Computed values

r2SCAN molecular dynamics gives the recoil ejection of SiCl from the surface of Cl-substituted H:Si(100)-(2×1) (0.8 Cl/nm² replacing H, originally one H per dimer atom) (1.18 nm² cell, 0 K, one simulation of a 9.692 eV kick along the outward normal to the whole SiCl unit, which is anchored by 3 Si-Si bonds and whose Si sits 1.94 Å below the top atom) a kinetic energy of the SiCl along the normal (at 9.64 fs) of 8.72 eV, a kinetic energy of the SiCl along the normal (at 20.01 fs) of 6.65 eV, a kinetic energy of the SiCl along the normal (at 33.35 fs) of 4.25 eV, a kinetic energy of the SiCl along the normal (at 48.57 fs) of 2.86 eV, a kinetic energy of the SiCl along the normal (at 66.17 fs) of 2.06 eV and a kinetic energy of the SiCl along the normal (at 88.17 fs) of 1.34 eV.